{"formula": "Ru(0001) surface with a 1/4 ML p(2×2) oxygen adlayer in hcp hollow sites", "case": "surface Ru atom (bonded to 9 Ru, and to Br and Hf of the adsorbate; 1.2 Å below the adsorbate-free surface's top heavy atom; one of 2 alike) beside intact adsorbed HfBr4, coverage 0.99 per nm²", "xc": "r2SCAN ΔSCF on r2SCAN+rVV10 geometries", "remark": "its lab check passed, but had no case like this; partly dissociated, with a bond stretched by over 18%; a bond of the surface opens", "binding energy Eb of the ruthenium 3d5/2 level with respect to the Fermi energy after calibration to one experimental line [eV]": 279.77, "Ru 3d5/2 core-level shift with respect to the substrate line [eV]": -0.22, "initial-state Ru 3d5/2 chemical shift referenced to the substrate signal [eV]": -0.21, "final-state component of the Ru 3d5/2 CLS (referenced to the substrate line) [eV]": -0.01}
{"formula": "gaseous SnOI2⁺", "case": "doublet, cation of: diiodooxotin", "xc": "ωB97X-D3(BJ)", "net atomic charge of tin in the Hirshfeld scheme [e]": 0.70, "net atomic charge of oxygen in the Hirshfeld scheme [e]": -0.13, "q_Hirshfeld per I atom [e]": 0.22, "Sn Hirshfeld spin population": 0.02, "O Hirshfeld spin population": 0.96, "Hirshfeld spin population per I atom": 0.01}
{"formula": "an O vacancy with added H near the interface of amorphous HfO2 on amorphous SiO2", "case": "0.3 Å into the amorphous HfO2 from interface 1", "xc": "TASK", "remark": "one site in one model; its depth differs with its charge; the same calculation in HSE06 missed its lab check", "+1/-1 CTL referenced to the VBM of amorphous HfO₂ [eV]": 3.52}
{"formula": "amorphous 2:2:1 indium-gallium-zinc oxide", "case": "O atom (bonded to 1 In, 1 Ga and 1 Zn at 1.86 to 2.11 Å), defect-free, quenched sample 2", "xc": "LAK on r2SCAN geometries", "remark": "such values missed their lab check; a learned potential made the glass", "NQCC C_Q for ¹⁷O [MHz]": 4.56}
{"formula": "gas-phase dissociative electron attachment e⁻ + n-C6H14 → CH3CH2CH2CH2CH2⁻ + CH3", "case": "parent molecule: hexane", "xc": "ωB97M-V//ωB97X-D3(BJ)", "remark": "not checked against measurements", "0 K thermochemical threshold energy [eV]": 3.82}
{"formula": "α-quartz SiO2", "sg": "P3221", "case": "F on O's site next to F on O's site, charge -1, spin 1/2, about C1 symmetry, nucleus: Si with 1 F at 1.65 Å, 2 O at 1.70 Å and 1 Si at 2.35 Å, part of the defect and with the most spin", "xc": "HSE06", "remark": "this charge is never the stable one; the isotropic part lacks core polarization", "²⁹Si principal hyperfine coupling constant (smallest in magnitude) [MHz]": -537, "²⁹Si A-tensor principal component of second-largest magnitude [MHz]": -549, "largest-magnitude principal component of A(²⁹Si) [MHz]": -667}
{"formula": "chlorine-covered silicon (001) 2×1 surface", "case": "reaction AsH3(g) + Cl* → AsH2* + HCl(g) (exchange with a surface group; the two bonds swap partners) at a surface Ge atom next to Ge, 2.36 nm² cell", "xc": "transition-state theory on ωB97M-V//r2SCAN+rVV10 with a CCSD(T) cluster correction", "remark": "not checked against measurements", "log10 of the rate in s⁻¹ per unoccupied site for gas-phase reactant at 1 Torr crossing the barrier at 400 °C": -3.4, "log10 of the rate in s⁻¹ per unoccupied site for gas-phase reactant at 1 Torr crossing the barrier at 600 °C": -2.1, "log10 of the rate in s⁻¹ per unoccupied site for gas-phase reactant at 1 Torr crossing the barrier at 800 °C": -1.2, "log10 of the rate in s⁻¹ per unoccupied site for gas-phase reactant at 1 Torr crossing the barrier at 1000 °C": -0.5}
{"formula": "isolated neutral Be–Te diatomic system", "case": "lowest electronic state found, relative to the separate atoms", "xc": "scalar-relativistic CCSD(T)", "remark": "not checked against measurements", "pair interaction energy at an interatomic distance of 0.9 Å [eV]": 67.74, "pair interaction energy at an interatomic distance of 1 Å [eV]": 44.94, "pair interaction energy at an interatomic distance of 1.1 Å [eV]": 30.21, "pair interaction energy at an interatomic distance of 1.2 Å [eV]": 20.10, "pair interaction energy at an interatomic distance of 1.3 Å [eV]": 12.89, "pair interaction energy at an interatomic distance of 1.4 Å [eV]": 7.708}
{"formula": "TaN", "sg": "P-6m2", "case": "interstitial B, most stable site, B takes a site of N and pushes that atom out, B next to 1 N, host N displaced off the lattice sites", "xc": "r2SCAN", "shortest B-N interatomic distance [Å]": 1.53, "B offset from the closest perfect-lattice N position (a vacancy) [Å]": 0.19}
{"formula": "amorphous 2:3:1 indium-gallium-zinc oxide", "case": "Ga atom (bonded to 4 O; 3.77 Å from the defect) at an O vacancy (charge 0; the missing O was bonded to 1 In and 2 Ga; nearest metals Ga at 1.4 Å, Ga at 1.7 Å, In at 2.3 Å, Ga at 3.5 Å and Zn at 3.6 Å)", "xc": "LAK on r2SCAN geometries", "remark": "such values missed their lab check; a learned potential made the glass", "⁷¹Ga quadrupolar coupling constant C_Q [MHz]": -8.8}
{"formula": "wurtzite GaN", "sg": "P63mc", "case": "Sb on N's site, net spin 1 μB at charge +3 and 2 μB at charge +2", "xc": "DD-r2SCAN", "remark": "the spin is unsure; one vibration describes it poorly; such values missed their lab check", "Huang–Rhys factor in charge state +3, starting from the geometry of charge state +2": 19, "accepting-mode phonon energy ħΩ for charge state +3, along the +3/+2 configuration coordinate [meV]": 27, "Huang–Rhys factor in charge state +2, starting from the geometry of charge state +3": 65, "accepting-mode phonon energy ħΩ for charge state +2, along the +3/+2 configuration coordinate [meV]": 30, "emission FWHM at 0 K for electron capture in charge state +3 [eV]": 0.42}
{"formula": "rutile TiO₂ with 5 Ti replaced by Sn in a supercell of 8 formula units", "case": "one quasi-random cell, stress-free, space group Imm2, the ideal rutile cell's axes a ≤ b, single domain at 0 K and fixed strain", "xc": "LDA", "remark": "the same calculation in r2SCAN+rVV10 missed its lab check; the cell is polar, so this may be a frozen ferroelectric's response; undoped rutile TiO2 comes out much too soft", "mean zero-frequency dielectric permittivity ε(0)": 37.9, "a-axis static dielectric constant": 44.6, "static dielectric constant along b": 44.6, "c-axis static dielectric constant": 24.5}
{"formula": "fluorinated m-HfO₂(-111), F areal density 18.3 × 10¹⁴ cm⁻²", "case": "ligand transfer F* + Hhfac → hfac* + HF, which hands hfac to a top Hf atom (originally bonded to 5 F and 3 O), 1.31 nm² cell", "xc": "rev-vdW-DF2//r2SCAN+rVV10", "remark": "r2SCAN+rVV10 missed its lab check on barriers; the barrier may be largely the molecule's release from another site; the starting site has a lower form; the surface is metastable, as it has a lower form", "activation energy from the adsorbed state [eV]": 1.17, "energy of the TS referenced to the separated reactants [eV]": 0.61, "reverse barrier from an intermediate [eV]": 1.03}
{"formula": "Si2N2O", "sg": "Cmc21", "case": "vacancy of N, in its lowest form at each charge", "xc": "DD-r2SCAN", "remark": "the same atoms are lower as another defect; not checked against measurements", "relaxation volume in charge state 0 [Å3]": -3.7}
{"formula": "single Ru atom adsorbed at a close-packed step of Cu(100)", "xc": "transition-state theory on RPBE with r2SCAN+rVV10's prefactor", "remark": "the same calculation in r2SCAN+rVV10 missed its lab check on barriers; the adatom is metastable, as it's lower once it enters or rearranges the surface", "hopping rate per path along the step edge, at its foot, at 25 °C [s⁻¹]": 650000, "hopping rate per path along the step edge, at its foot, at 100 °C [s⁻¹]": 1.4e+07, "hopping rate per path along the step edge, at its foot, at 250 °C [s⁻¹]": 4.9e+08, "hopping rate per path along the step edge, at its foot, at 400 °C [s⁻¹]": 3.5e+09}
{"formula": "gaseous GaBr", "case": "name: gallium monobromide", "xc": "binary-encounter-Bethe (BEB) theory on Hartree-Fock orbitals with an ωB97M-V threshold", "remark": "not checked against measurements", "peak total electron-impact ionisation cross-section [Å²]": 7.54, "electron energy at the ionization cross section maximum [eV]": 60}
{"formula": "Σ17[001](530) symmetric tilt GB in BCC Ta", "xc": "RPBE", "remark": "the same calculation in r2SCAN missed its lab check", "GB energy [J/m²]": 1.324}
{"formula": "Al", "sg": "Fm-3m", "case": "He migration by the interstitial mechanism, path: the lowest for long-range travel", "xc": "PBEsol", "remark": "a rival form or path lies close; this method missed its lab check", "lowest eigenvalue of the saddle-point elastic dipole tensor relative to the orientation-averaged ground state (positive for lattice expansion) [eV]": -1.3, "intermediate principal value of the saddle-point elastic dipole tensor relative to the orientation-averaged ground state (positive = expansive) [eV]": 2.6, "max. principal value of the migration dipole tensor, transition state minus orientational average of the ground state (> 0 for expansion) [eV]": 2.6}
{"formula": "a bilayer of MoSSe (S-Mo-Se from the bottom) on WSe2 in AbA CaC stacking", "case": "sites lettered from the bottom, anions in capitals, strained to a common lattice", "xc": "optB86b-vdW", "remark": "not checked against measurements; sensitive to the choice of valence shells", "stacking energy relative to AbA BcB [meV per unit cell]": 8.24, "interlayer distance between facing atomic planes [Å]": 3.119}
{"formula": "half-monolayer (2×1) phase of O in triply coordinated sites on Mo(110)", "case": "surface Mo atom (bonded to H, O and 10 Mo; 1.2 Å below the adsorbate-free surface's top heavy atom) beside reacted B2H6 (split into B2H5 (on Mo and O) and H (on Mo)), coverage 0.89 per nm²", "xc": "r2SCAN+rVV10", "remark": "other products may be lower", "bond length d(Mo-H) [Å]": 1.94, "bond length d(Mo-O) [Å]": 2.17, "shortest Mo-Mo bond distance [Å]": 2.57, "max. Mo-Mo bond distance [Å]": 3.24}
{"formula": "cubic C", "sg": "#227", "case": "in shear on (110) along [001], other stresses relaxed", "xc": "RPBE", "true (Cauchy) shear stress when sheared by 18.6% [GPa]": 81.3, "true (Cauchy) shear stress when sheared by 19.2% [GPa]": 81.7, "true (Cauchy) shear stress when sheared by 19.8% [GPa]": 80.6, "true (Cauchy) shear stress when sheared by 20.1% [GPa]": 79.8}
{"formula": "unsupported (101) nanosheet comprising 6 cationic layers of t-HfO₂ (P42/nmc)", "case": "indexed on a 3.6 × 3.6 × 5.2 Å cell, bare, doped with 1 Be for Hf and 1 O vacancy per 45 Å² cell, dopants in the outermost cation layer", "xc": "r2SCAN+rVV10", "remark": "not checked against measurements; the doped film is only metastable; the k-mesh can miss a band edge", "ionisation energy at the face closer to the dopants [eV]": 6.54, "energy from the valence band maximum to the vacuum level at the far face [eV]": 6.46, "electron affinity of the surface near the dopants [eV]": 2.49, "electron affinity of the far surface [eV]": 2.41, "calculated VBM–CBM gap (counting any surface states) [eV]": 4.05}
{"formula": "gas-phase dissociative ionization e⁻ + CrO2HEt → Cr(O)HEt⁺ (rearranged) + O + 2 e⁻", "xc": "r2SCAN-D4//ωB97X-D3(BJ)", "remark": "not checked against measurements; the double hybrid and the other functionals disagree", "0 K thermochemical threshold energy [eV]": 12.44}
{"formula": "gaseous RuO2Br2", "case": "name: dibromodioxoruthenium", "xc": "B2GP-PLYP-D3(BJ)//ωB97X-D3(BJ)", "singlet-to-triplet electronic energy change [eV]": 0.87}